{"compound": "bare Pt(111)", "system": "reaction Hacac → acac* + H* (by O-H scission; Hacac = acetylacetone (enol)), 1.07 nm² cell", "method": "r2SCAN+rVV10", "remark": "its electronic state is in doubt", "q_B(reacting Pt, TS) from Bader charge analysis [e]": 0.15, "q_B(reacting H, TS) from Bader charge analysis [e]": 0.32}